First-principles data

* Al₃Ni₂Sc in P6₃/mmc, No. 194, neutral antisite Al on the Ni sublattice (Al_Ni), simulation box of 48 atoms: r2SCAN meta-GGA average outward displacement of the defect's nearest neighbors -0.061 Å, maximum host-atom displacement 0.375 Å
* TiNbMn4 in P-3m1: r2SCAN meta-GGA polycrystalline Poisson's ratio ν (Hill average) 0.403, speed of sound (longitudinal, polycrystalline) 6.358 km s⁻¹, aggregate shear-wave velocity VS 2.558 km s⁻¹, ΘD (elastic) 370.3 K
* Pd₂Pt₄Nb, film, in (110) orientation,, film thickness ~11 Å, plane indexed on the ordered lattice, Au replacing the outermost Pd atoms: HSE06 hybrid DFT calculated energy band gap 0.00 eV
* RbCrSe2 in R3m, (11-20) surface, 5.7 Å film: DFT (PBEsol) surface energy γ 0.47 J m-2
* ScHf2Zr4 in R-3m, (10-11) surface, 8.2 Å film: r2SCAN+SOC (remark: doubtful: it includes the strain energy of another functional's geometry) surface energy γ 1.78 J m-2
* SnIrBaGe in P4/nmm, No. 129, Pt dopant on an Ir site (Pt_Ir), on 1 of 8 sublattice sites: HSE06 hybrid DFT D(E) averaged from about 0.4 eV below to about 0.4 eV above EF 0.374 states/eV per atom
* Al₂Rh₂Ca in P4/mbm, No. 127, (100) slab, thickness t = 3.7 Å: r2SCAN meta-GGA average nearest-neighbour interatomic distance 2.490 Å, slab thickness d between the centres of the outermost atoms 2.116 Å, minimum atomic pair distance r_min 2.461 Å
* MnNiSe3 in R-3: mBEEF (remark: not the ground state; doubtful: it includes the strain energy of another functional's geometry) E_f -0.30 eV/atom
* Al₂AuZr₂ in C2/m, No. 12: DFT (PBEsol) bulk modulus B 127 GPa
* Ga₄V₂Hf in I4/mmm, No. 139: r2SCAN meta-GGA D(E) averaged from about 0.4 eV below to about 0.4 eV above EF 0.425 states/eV per atom
* FePtCu in Imm2: MACE-MPA-0 (machine-learned potential) (remark: without LO-TO splitting) highest Γ-point phonon frequency 206 cm^-1
* Mg2ZrRh in C2/m, neutral Rh-on-Mg antisite (12-fold site), 32-atom cell, from the pure elements: DFT (PBEsol) ΔEf -0.36 eV
* ZnNi₂Y in Pmma, No. 51, (001) slab, thickness t = 13.0 Å: DFT (PBEsol) vacuum work function 3.57 eV
* Te₂Se, neutral Te vacancy defect (Vac_Te) (6-fold site) in a sheet, in the selenium-rich limit, using a cell of 48 atoms: DFT (PBEsol) ΔEf 0.86 eV
* SnNiPdTi in F-43m, No. 216: DFT (PBEsol) D(E) averaged from about 0.4 eV below to about 0.4 eV above EF 0.671 states/eV per atom
* InHfSc₂ in P4/mmm, No. 123, (110) slab, thickness t = 9.2 Å: HSE06 hybrid DFT vacuum work function 3.71 eV